Ho2SiI2 [R-3m] was studied in r²SCAN+D4, where its shear modulus equals 15 GPa and its tensile modulus equals 38 GPa.
Within DFT-r2SCAN, monoclinic CdBi2O4 [P2/c] is found to have a net magnetic moment μ of 0.00 Bohr magnetons per atom.
Within DFT-r2SCAN, orthorhombic Ta2BaO6 [Pbam] is found to have an electron effective mass in the lightest direction of 0.90 m₀, an electron effective mass in the heaviest direction of 3.89 m₀, a splitting between the lowest and next conduction bands at the conduction band minimum of 0.13 eV, a minimum CB to CB+1 separation ΔE_min around the CBM of 0.09 eV, an energy separation between the CBM and the opposite-spin conduction band edge of 0.00 eV and a hole effective mass in the lightest direction of 1.05 m₀.
Neutral V_Al in MAX-phase AlTi2N was studied in DFT-r2SCAN, where its net magnetic moment of the vacancy supercell relative to the pristine supercell equals 1.33 μ_B.
Within DFT-r2SCAN, orthorhombic Sr2Ge3 [Cmcm] is found to have a ρ of 4.77 g/cm^3, a decomposition energy (negative if stable) of 58 meV/atom, an atomisation energy per atom of 3.62 eV atom⁻¹ and a density of states at the Fermi level of 0.40 per eV per atom.
SnPO3F [P21/c] (scheme: MBD-FI, parts: layers) was studied in HSE06+MBD-FI (on r²SCAN+rVV10's structures), where its exfoliation energy E_exf from HSE06 with the MBD-FI dispersion correction equals 13.7 meV Å⁻².
The (0001) surface of Bi2Si3O9 [P63/m] was studied in DFT-r2SCAN, where its VBM depth below vacuum equals 4.84 eV.
Within DFT-r2SCAN, CaPd2Ge2 [I4/mmm] is found to have a V/N of 18.8 Å³/atom.
the (11-3) triclinic Cu8Li3 surface [P-1] was studied in DFT-r2SCAN, where its γ_surf equals 1.27 J m-2.
Within DFT-r2SCAN, the (100) surface of LiSc3O4 [Pm-3m] is found to have a γ_surf of 1.16 J m-2.
the (331) B32 ZnLi surface was studied in DFT-r2SCAN, where its γ_surf equals 0.86 J m-2.
Within DFT-HSE06, Ca2GeO4 [Pnma] is found to have a minimum vertical separation between the two lowest conduction bands near the CBM (HSE06, up to 5 eV) of 1.14 eV.